Computed values

Formula, Symmetry, System, Theory, Remark, Result
ordered Ge0.125Si0.875, P-43m, "V_Si, Wyckoff position 3c at (0, 0.5, 0.5), growth conditions giving the defect its lowest formation energy", r²SCAN with HSE06 band edges, further charges may be stable, formation energy with Fermi level at valence band top (charge +2) 4.35 eV; formation energy with Fermi level at valence band top (charge +1) 4.13 eV; formation energy with Fermi level at valence band top (charge 0) 4.07 eV; formation energy with Fermi level at valence band top (charge -2) 6.02 eV
Cu2HgGeTe2Se2, C2, Mg_Cu, r²SCAN+rVV10 with HSE06 band edges, further charges may be stable, transition level above valence band (+1/0) 0.42 eV; transition level below conduction band (+1/0) 0.00 eV
Nb4GaC2P, P-6m2, -, DFT (r2SCAN), -, formation energy -0.75 eV/atom
Mo2Se3S, P-6m2, "neutral Mo vacancy, site 1b at 0 0 0.5, Mo-rich", r²SCAN+rVV10, -, unrelaxed formation energy 6.17 eV
CaEuI4, P2/m, -, r²SCAN+rVV10, -, nearest neighbours (Ca–I) 3.13 Å; nearest neighbours (Eu–I) 3.22 Å
ordered zinc blende Si0.5Ge0.5, -, "Zn_i diffusion, charge state 0", CCSD(T) embedded in RPA+, "HSE06's gap at that k-point is only 0.38 eV in one structure, and the RPA is unsure at small gaps; The program warned of gap_may_close; The region's orbitals weren't clearly set apart from the rest in both structures, so the two regions may not be alike; The program warned of embedding_orbital_count_uncertain and gap_may_close", migration barrier (in all three dimensions) 0.94 eV
PtSnTe, P2_13, "(110) face, outermost layer a half layer of Te, subsurface Pt2SnTe, from the bulk band edges", DFT (r2SCAN), -, electron affinity 4.83 eV
Na2BeSiO4, P21/c, "P on Si's site, in the growth that favours it most", r²SCAN with HSE06 band edges, further charges may be stable, formation energy with Fermi level in mid gap -0.12 eV
perovskite calcium iridate, -, "(010) face, outermost layer CaO, subsurface O and, on the other side, outermost layer O, subsurface Ir", DFT (r2SCAN), -, mean surface energy 1.42 J/m²; mean tensile surface stress averaged over directions 2.0 N/m
2H-molybdenum(IV) selenide, P6_3/mmc, "(0001) face, outermost layer Se, subsurface Mo", r²SCAN+rVV10, -, cleavage energy 22.4 meV/Å²; tensile surface stress averaged over directions 0.1 N/m
β-mercury(II) sulfide, F-43m, "S_Hg, in the growth limit that most favours this defect", r²SCAN+rVV10 with HSE06 band edges, further charges may be stable, formation energy with Fermi level in mid gap 1.12 eV
27R-carborundum, -, "As_Si, Wyck. 3a, frac. coords. 0 0 0.3, most defect-favoring growth limit", r²SCAN with HSE06 band edges, -, formation energy with Fermi level in mid gap 1.58 eV
BiNi2BP2O10, P2_1/m, "neutral V_O, Wyckoff 4f, x = 0.43, y = 0.05, z = 0.18, oxygen-rich growth conditions", r²SCAN+U, -, formation energy 4.76 eV
RuAl2, Fddd, "Ge_Al, in the growth limit that most favours this defect", r²SCAN with HSE06 band edges, -, formation energy with Fermi level in mid gap 0.39 eV
Pb6B10O21, P-1, "F_O, 2i site at (0.45, 0.78, 0.47), under the growth conditions most favorable for the defect", r²SCAN with HSE06 band edges, -, formation energy with Fermi level in mid gap 0.77 eV
Sr2CoOsO6, I4/m, "(101) face, outermost layer Co, subsurface O and, on the other side, outermost layer O, subsurface SrO, O and Os", DFT (r2SCAN), -, mean surface energy 1.16 J/m²; mean tensile surface stress averaged over directions -1.3 N/m